| compound | system | theory | remark | result |
|---|---|---|---|---|
| alpha-aluminium oxide | substitutional vanadium on the aluminum site, charge -1, spin 3/2, about C3 symmetry, nucleus: V with 6 O at 2.03 to 2.08 Å, part of the defect and with the most spin | DD-PBE0 on HSE06 geometries | - | net spin on the atom (in its Voronoi cell) 2.663 electrons |
| InGaZnO4 (amorphous, low density, 5.53 g/cm³) | O atom (bonded to 1 In, 1 Ga and 2 Zn; 3.44 Å from the defect) at an O vacancy holding one H (charge -1; as H on metal; the missing O was bonded to 1 Ga and 2 Zn; nearest metals Zn at 1.2 Å, Zn at 1.8 Å, Ga at 1.9 Å, Zn at 3.3 Å and Ga at 3.8 Å) | r²SCAN | not checked against measurements; a learned potential made the glass; it may ionize in a larger cell; metals trap two of the electrons, and in HSE06 such forms are almost never as stable as charge +1; without the cell's charged background, about 0.2 eV higher per unit of positive charge; with the core hole its sign may differ | initial-state O 1s binding-energy shift (relative to its element's mean in the defect-free film) 0.29 eV; initial-state O 1s binding-energy shift (relative to the same atom without the defect) -0.12 eV |
| GaN(0001) covered with ¾ Cl per top-layer Ga | one impact of a neutral 15 eV Ar atom, incident at 0° to the surface normal, trajectory 1.42 Å from Cl (height 1.8 Å above the top) and 0.16 Å from Ga (depth 0.1 Å below the top), 0 K slab | r²SCAN | not checked against measurements; one trajectory, not a mean; too near zero to tell its sign | lasting energy change (of the relaxed slab and whatever left it, at rest, over the untouched slab and the free projectile) 0.00 eV |
| rearranged form of fluorinated monoclinic HfO2(-111), with F, then modified (O replaced by 2 F: 4.6 per nm²) | recoil ejection of HfF4 from the surface, whole-group outward normal kick of HfF4 (shared ligands counted), surface bonds 2 Hf-F + 2 F-Hf, Hf depth 1.26 Å below the highest atom, 1.31 nm² cell at 0 K | r2SCAN molecular dynamics | not checked against measurements | outward kinetic energy left to the HfF4 once it has escaped (estimated after a recoil of 4.487 eV) 0.31 eV; outward kinetic energy left to the HfF4 once it has escaped (estimated after a recoil of 5.099 eV) 0.77 eV; outward kinetic energy left to the HfF4 once it has escaped (estimated after a recoil of 8.498 eV) 4.40 eV |